r2SCAN+rVV10 gives lithium sodalite (Li4Al3Si3O12Cl) a ΔE_f of -3.0 eV atom⁻¹.